Computed values

compound & symmetry & system & theory & remark & result \\
\hline
MgZn₃Te₄ & P4̄3m, no. 215 & (110) biaxial strain, ε = +1.5% & PBEsol & doubtful & static dielectric constant κ 11 \\
Cd₃In₂O₆ & R3m, no. 160 & - & PBEsol+D3 & - & formation energy from the elements -1.4 eV atom⁻¹ \\
CsKBe₂Br₆ & Cm, no. 8 & (100) biaxial strain, ε = +0.75% & PBEsol+D3(BJ) & - & atomic volume 28 A^3/atom \\
Sr₂WCO₆ & P1̄, no. 2 & - & MACE-MPA-0 (machine-learned potential) & - & lowest zone-center optical phonon frequency (negative if imaginary) -511.9 cm^-1 \\
CoNi₂Ga & P4/mmm, no. 123 & - & r²SCAN & - & density of states N(E) averaged over approximately EF ± 0.2 eV 0.586 states/eV per atom; average Fermi velocity 2.856 10⁵ m/s; spin polarisation of the electronic states near the Fermi level -62.60 %; highest spin magnetic moment among all atomic sites 1.790 μB \\
lithium indate & I4₁/amd, no. 141 & - & PBEsol & - & me* 0.29 m_e \\
Pd2Cu3 & C2/m & - & HSE06 & - & formation energy from the elements -0.2 eV atom⁻¹ \\
ScInAl₂N₄ & R3̄m, no. 166 & - & DD-RSH-CAM & - & calculated Eg (direct) 4.055 eV \\
dinickel germanide & P6̄2m, no. 189 & - & optB88-vdW & - & density of states N(E) averaged over approximately EF ± 0.2 eV 0.335 states/eV per atom \\
RbAu₂PS₄ & I222, no. 23 & - & HISS+SOC & - & lowest zone-center optical phonon frequency (negative if imaginary) 24.70 cm^-1 \\
Lu₂Sc₂S₃O₄ & Amm2, no. 38 & - & optB86b-vdW & doubtful: it includes the strain energy of another functional's geometry & E_mix (ref. Lu₄S₃O₄ and Sc₄S₃O₄, both Amm2) -1.032 meV/atom \\
LaAlTa₂O₈ & Cmmm, no. 65 & - & PBEsol & - & formation energy from the elements -3.0 eV atom⁻¹ \\
Ag₃As₁₁ & Cm, no. 8 & (001) biaxial strain, ε = -1% & r²SCAN & - & lowest zone-center optical phonon frequency (negative if imaginary) 37.99 cm^-1 \\
Nb₂Au & I4/mcm, no. 140 & - & PBEsol & - & c33 322.4 GPa; c44 91.94 GPa; direction-averaged Drude plasma frequency 3.622 eV; basal-plane Drude plasma energy ħω_p 3.473 eV; Drude ħω_p (c-axis component) 3.903 eV; bulk resistivity × MFP, directional mean 13.69 10⁻¹⁶ Ω m² \\
H2HgNCl & Pmma & +0.5% uniaxial strain along [010] & HSE06+D3 & - & atomic volume 15 A^3/atom \\
SiBr₂Cl & C2/m, no. 12 & pressure: 1.5 GPa & LDA & - & lowest zone-center optical phonon frequency (negative if imaginary) 44.53 cm^-1 \\
LiNbRhGa & F-43m & - & WC & - & calculated Eg (direct) 0.964 eV \\
NaInS2 & I-42d & - & TM & doubtful: it relaxed to a cell whose proportions differ from the given one's by over 8% & formation energy from the elements -0.9 eV atom⁻¹ \\
InAl4PSb4 & R3m & - & LDA & - & formation energy from the elements -0.2 eV atom⁻¹ \\
Sr₄BaS₅ & I4/mmm, no. 139 & - & PBEsol & - & atomic volume 28 A^3/atom \\
ScPtCuIn & F4̄3m, no. 216 & - & LDA & - & formation energy from the elements -0.7 eV atom⁻¹ \\
MgSc2Ga & Fm-3m & - & MS-PBEl & - & density of states N(E) averaged over approximately EF ± 0.2 eV 0.686 states/eV per atom; average Fermi velocity 2.957 10⁵ m/s \\
Y₄CNS₂ & P2/m, no. 10 & - & LAK & - & density of states N(E) averaged over approximately EF ± 0.2 eV 0.226 states/eV per atom \\
ZrIn₆ & Fm3̄m, no. 225 & - & LDA & - & calculated bandgap energy 0.0 eV \\